Calculated properties

compound & symmetry & case & functional & remark & result \\
\hline
Ru-Co-Cu compound RuCo2Cu & I-4m2, #119 & - & DFT-PBEsol & doubtful & volume 11.2 Å^3/atom \\
MoWSiGe3 & Cm, #8 & - & DFT-r2SCAN & - & lattice constant a 8.737 angstrom; lattice parameter b 3.291 angstrom; c-axis lattice parameter 6.591 angstrom; ρ 9.949 g/cm^3; average nearest-neighbor distance 2.634 angstrom; ∠(a, c) of the conventional cell 112.2 ° \\
CdVO3 (cadmium vanadium oxide) & Pnma, #62 & (100) slab, 7.1 Å slab & PBEsol+DMFT & - & calculated energy band gap 0.77 eV \\
Cu15In4 & P4/mmm & - & MS0 & - & DOS within ~0.4 eV of EF 0.306 states/eV per atom \\